formula & symmetry & theory & result \\
\hline
KPd2Te3 & R-3m & r2SCAN+rVV10 & electrons per atom (filled shells, K 3p) 6.0; band centre from the valence band top (filled shells, K 3p) -14.48 eV; electrons per atom (filled shells, Pd 4d) 9.2; band centre from the valence band top (filled shells, Pd 4d) -3.09 eV; electrons per atom (filled shells, Te 5s) 1.8; band centre from the valence band top (filled shells, Te 5s) -11.28 eV \\
Ca$_{8}$Zn$_{2}$P & #12 & DFT (r2SCAN) & plasma frequency 2.26 eV; rms Fermi velocity 3.26 ×10⁵ m/s; resistivity times mean free path 34.7 ×10⁻¹⁶ Ω m²; lowest plasma frequency 1.68 eV; highest plasma frequency 2.58 eV; resistivity times mean free path along best axis 27.9 ×10⁻¹⁶ Ω m² \\